First-principles data

compound; symmetry; system; method; remark; solute–vacancy binding enthalpy at 0 K (positive when the pair is bound) [eV]
vanadium nitride VN; #187; Ge diffusion by exchange with a vacancy, on the V sublattice, in a pair with one V vacancy; optB86b-vdW on r2SCAN geometries; "not checked against measurements; a structure wasn't relaxed in its final electronic state"; 0.44
vanadium aluminum carbide V2AlC; #194; La diffusion by exchange with a vacancy, substitutional on the Al site, paired with V_Al; RPBE on r2SCAN geometries; "not checked against measurements; may not be converged with the cell's size"; 1.23
zirconium silicide ZrSi2; #63; Sc diffusion by exchange with a vacancy, substitutional on the Zr site, bound to V_Zr, lattice parameters c < a < b; optB86b-vdW on r2SCAN geometries; not checked against measurements; -0.07
HfC; Fm-3m; La migration by the vacancy mechanism, on Hf's site, paired with a vacancy of Hf; r²SCAN; not checked against measurements; 2.32
zirconium nitride ZrN; #225; Pd diffusion by exchange with a vacancy, substitutional on the N site, paired with V_N; PBEsol on r2SCAN geometries; not checked against measurements; 0.04
molybdenum phosphide MoP; #187; Pt diffusion by exchange with a vacancy, substitutional on the P site, paired with V_P; RPBE on r2SCAN geometries; not checked against measurements; 0.16
WC; P-6m2; La migration by the vacancy mechanism, on W's site, paired with a vacancy of W; PBEsol on r2SCAN geometries; "not checked against measurements; may not be converged with the cell's size"; 2.56
titanium aluminum nitride Ti2AlN; #194; Nb diffusion by exchange with a vacancy, substitutional on the Al site, paired with V_Al; r²SCAN; not checked against measurements; 0.04
RuAl intermetallic; #221; Cd diffusion by exchange with a vacancy, substitutional on the Al site, paired with V_Al; optB86b-vdW on r2SCAN geometries; "not checked against measurements; a structure wasn't relaxed in its final electronic state; the vacancy wasn't relaxed in its final electronic state; in the lowest pair an atom of Ru has filled the Al vacancy and left its own site empty"; 0.54
vanadium nitride V2N; #162; Au diffusion by exchange with a vacancy, on the V sublattice, in a pair with one V vacancy; RPBE on r2SCAN geometries; "not checked against measurements; the host rearranges differently round the pair and the lone vacancy"; 1.02
MoC; P-6m2; Ni migration by the vacancy mechanism, on Mo's site, paired with a vacancy of Mo; PBEsol on r2SCAN geometries; not checked against measurements; 0.36
TaC; Fm-3m; Os migration by the vacancy mechanism, on Ta's site, paired with a vacancy of Ta; optB86b-vdW on r2SCAN geometries; not checked against measurements; 0.29
RuTi; Pm-3m; Ga migration by the vacancy mechanism, on Ru's site, paired with a vacancy of Ru; PBEsol on r2SCAN geometries; not checked against measurements; 0.05
Ta2C; P-3m1; Ca migration by the vacancy mechanism, on Ta's site, paired with a vacancy of Ta; RPBE on r2SCAN geometries; not checked against measurements; 1.45
niobium silicide NbSi2; #180; Sb diffusion by exchange with a vacancy, substitutional on the Si site, paired with V_Si; RPBE on r2SCAN geometries; not checked against measurements; 0.64
Mo3Si; Pm-3n; Li migration by the vacancy mechanism, on Mo's site, paired with a vacancy of Mo; optB86b-vdW on r2SCAN geometries; not checked against measurements; 0.16
rhodium silicide RhSi; #62; Au diffusion by exchange with a vacancy, Rh-site species + V_Rh pair, cell setting with b < a < c; optB86b-vdW on r2SCAN geometries; not checked against measurements; 0.32
OsAl intermetallic; #221; Si diffusion by exchange with a vacancy, substitutional on the Al site, paired with V_Al; RPBE on r2SCAN geometries; "not checked against measurements; in the lowest pair an atom of Os has filled the Al vacancy and left its own site empty"; 0.00
tantalum silicide TaSi2; #180; Sn diffusion by exchange with a vacancy, substitutional on the Si site, paired with V_Si; r²SCAN; not checked against measurements; 0.44
Ni2Al3 intermetallic; #164; W diffusion by exchange with a vacancy, substitutional on the Al site, paired with V_Al; optB86b-vdW on r2SCAN geometries; not checked against measurements; 0.11
ScAl; Pm-3m; W migration by the vacancy mechanism, on Al's site, paired with a vacancy of Al; RPBE on r2SCAN geometries; not checked against measurements; -0.13
titanium nitride TiN; #225; Cd diffusion by exchange with a vacancy, substitutional on the N site, paired with V_N; optB86b-vdW on r2SCAN geometries; not checked against measurements; 0.03
molybdenum silicide MoSi2; #139; Co diffusion by exchange with a vacancy, substitutional on the Mo site, paired with V_Mo; PBEsol on r2SCAN geometries; "not checked against measurements; may not be converged with the cell's size"; 0.17
TiB2; P6/mmm; Li migration by the vacancy mechanism, on Ti's site, paired with a vacancy of Ti; optB86b-vdW on r2SCAN geometries; "not checked against measurements; may not be converged with the cell's size"; -0.39